Simulation summary

| compound | system | functional | remark | result |
|---|---|---|---|---|
| RhCl(PF3)2 on the (111) surface of rhodium precovered with 10.2 oxygen atoms per nm² | 1.57 nm² of surface per periodic cell | rev-vdW-DF2 | - | net Bader charge on the adsorbate 0.18 e; work function change on adsorption -0.40 eV; highest harmonic wavenumber of the adsorbate 884 cm-1 |
| HBr adsorbate on chlorinated α-Al$_2$O$_3$(0001) with σ(terminal Cl) = 5.1 nm⁻² and σ(bridging OH) = 5.1 nm⁻² | not dissociated, surface concentration 0.73E14 cm-2 | r²SCAN+rVV10 | - | net Bader charge on the adsorbate 0.01 e; vacuum level shift on adsorption -0.24 eV |
| atomic H adsorbed on Co/Si-terminated CoSi(100) precovered with 1.9 (EtCp) per nm² | cell cross-section 1.56 nm^2 | rev-vdW-DF2 | - | net Bader charge on the adsorbate -0.22 e; work function change on adsorption 0.07 eV; highest harmonic wavenumber of the adsorbate 1821 cm-1 |
| N$_2$H$_4$ adsorbed on the (10-15) surface of Ru precovered with 2.4 Me-amd per nm² | 1.69 nm² cell, Me-amd: N,N'-dimethylacetamidinate | rev-vdW-DF2 | - | net Bader charge on the adsorbate 0.18 e; work function change on adsorption -0.24 eV; highest harmonic wavenumber of the adsorbate 3363 cm-1 |
| SiH$_3$SiH$_2$ adsorbed on the (111) surface of Ir precovered with 2.5 Me-amd per nm² | 1.61 nm² cell, Me-amd: N,N'-dimethylacetamidinate | rev-vdW-DF2 | a bond is so stretched that an adsorbate may be little more than its pieces | net Bader charge on the adsorbate 0.58 e; work function change on adsorption 0.19 eV; highest harmonic wavenumber of the adsorbate 2163 cm-1 |
| H adatom on C-precovered, Si-terminated Mo$_3$Si(110) (11.1 C/nm²) | cell cross-section 1.35 nm^2 | rev-vdW-DF2 | the surface itself rearranges; the layer rearranges into a lower form than its reference; may include a further rebuilding of the surface | net Bader charge on the adsorbate -0.63 e; work function change on adsorption 0.07 eV; highest harmonic wavenumber of the adsorbate 2051 cm-1 |
| atomic C adsorbed on Al-terminated γ-TiAl(110) precovered with 15.3 Al per nm² | 1.37 nm² cell | rev-vdW-DF2 | - | net Bader charge on the adsorbate -2.96 e; work function change on adsorption 0.01 eV; highest harmonic wavenumber of the adsorbate 537 cm-1 |
| Al(C2H5)(hfac) adsorbed on Al/Cu-terminated η2-CuAl(001) (axes b < c < a) | hfac: hexafluoroacetylacetonate | rev-vdW-DF2 | - | net Bader charge on the adsorbate -1.22 e; work function change on adsorption (one adsorbate per 1.48 nm²) 0.30 eV; highest harmonic wavenumber of the adsorbate 3099 cm-1 |